{"formula": "a-InGaO (In:Ga = 1:2)", "case": "O atom (bonded to 1 In and 2 Ga; 3.62 Å from the defect) at interstitial H (charge -1; as H on metal; nearest metals In at 1.8 Å, Ga at 2.1 Å, Ga at 3.1 Å, Ga at 3.4 Å and Ga at 3.7 Å)", "xc": "HSE06 on r²SCAN geometries", "remark": "such values missed their lab check; a learned potential made the glass; usually not the lowest form at this charge", "¹⁷O quadrupolar coupling constant C_Q [MHz]": 4.92}
{"formula": "a-InGaO (In:Ga = 3:1)", "case": "O atom (bonded to 4 In; 2.95 Å from the defect) at an O vacancy (charge +2; the missing O was bonded to 2 In and 1 Ga; nearest metals In at 2.5 Å, In at 2.6 Å, Ga at 2.9 Å, Ga at 3.1 Å and In at 3.5 Å)", "xc": "LAK on r²SCAN geometries", "remark": "such values missed their lab check; a learned potential made the glass", "¹⁷O quadrupolar coupling constant C_Q [MHz]": 1.99}
{"formula": "amorphous InGaZnO₄ quenched at 270 K/ps", "case": "O atom (bonded to 1 Ga and 2 Zn; 2.83 Å from the defect) at interstitial H (charge -1; as H on metal; nearest metals In at 1.7 Å, Zn at 3.0 Å, Ga at 3.2 Å, Zn at 3.4 Å and Zn at 3.5 Å)", "xc": "r²SCAN", "remark": "such values missed their lab check; a learned potential made the glass; usually not the lowest form at this charge", "¹⁷O quadrupolar coupling constant C_Q [MHz]": 4.75, "electric field gradient asymmetry parameter": 0.28}
{"formula": "amorphous In-Zn oxide (In:Zn = 1:1)", "case": "O atom (bonded to 2 In and 2 Zn; 2.80 Å from the defect) at interstitial H (charge +1; as a hydroxyl; nearest metals Zn at 2.2 Å, Zn at 2.3 Å, In at 2.4 Å, Zn at 2.8 Å and In at 2.9 Å)", "xc": "r²SCAN", "remark": "such values missed their lab check; a learned potential made the glass", "¹⁷O quadrupolar coupling constant C_Q [MHz]": 3.42, "electric field gradient asymmetry parameter": 0.53}